{"compound": "ZrTi2Pt3Si3", "space_group": "No. 156", "system": "under biaxial strain of +2% in the (0001) plane", "method": "r2SCAN meta-GGA", "conduction-band effective mass [m_e]": 0.54}
{"compound": "W5MoN6", "space_group": "No. 156", "system": "under biaxial strain of -2% in the (0001) plane", "method": "DFT (PBEsol)", "atomic volume [Å3/atom]": 11.2}
{"compound": "VGa4", "space_group": "No. 229", "method": "DFT (PBEsol)", "total magnetic moment per atom [μB per atom]": 0.13}
{"compound": "HfRh", "space_group": "P4/mmm", "system": "on the lattice of TaRh", "method": "r2SCAN meta-GGA", "near-Fermi-level density of states (DOS, window half-width ≈ 0.2 eV) [states/eV per atom]": 0.781, "mean Fermi velocity ⟨vF⟩ [10⁵ m/s]": 6.282, "GH [GPa]": 50.36, "Young's modulus (Voigt–Reuss–Hill average) [GPa]": 142.0, "second-order elastic constant C11 [GPa]": 416.0, "second-order elastic constant C12 [GPa]": 147.3}
{"compound": "C4H6O2", "space_group": "No. 14", "system": "pressurized to 1.5 GPa", "method": "rMS-RPBEl", "remark": "doubtful", "conduction-band effective mass [m_e]": 6.89}
{"compound": "B20 cobalt monosilicide", "system": "-1% strain applied along the [111] axis", "method": "OFR2", "strain energy [meV per atom]": 1.213, "tension-positive uniaxial stress [GPa]": -3.405}
{"compound": "BaLaAlO4", "space_group": "No. 107", "method": "SevenNet-l3i5 (machine-learned potential)", "remark": "doubtful: it relaxed to a cell whose proportions differ from the given one's by over 8%", "atomic volume [Å3/atom]": 14.2}
{"compound": "ordered HfS0.4Se0.8Te0.8", "space_group": "No. 156", "method": "HSE06+D3(BJ)", "calculated bandgap [eV]": 0.00}
{"compound": "hafnium silicon telluride", "space_group": "No. 129", "system": "in the HfSiSe lattice", "method": "DFT (PBEsol)", "second-order elastic constant C33 [GPa]": 236.3, "second-order elastic constant C44 [GPa]": 136.6, "polycrystalline Poisson's ratio ν (Hill average)": 0.255, "polycrystalline P-wave velocity [km/s]": 5.540, "vt (polycrystal) [km/s]": 3.178, "elastic-constant Debye temperature TD [K]": 403.6}
{"compound": "V2Ru3", "space_group": "No. 139", "method": "DFT (PBEsol)", "atomic volume [Å3/atom]": 13.3}
{"compound": "ZrAs2O6F2", "space_group": "No. 164", "system": "+1.2% strain applied along the [0001] axis", "method": "SevenNet-0+D3(BJ) (machine-learned potential)", "atomic volume [Å3/atom]": 15.8}
{"compound": "TaRu3", "space_group": "No. 221", "method": "PET-OMat-S (machine-learned potential)", "polycrystalline P-wave velocity [km/s]": 5.488, "vt (polycrystal) [km/s]": 2.895, "elastic-constant Debye temperature TD [K]": 392.6}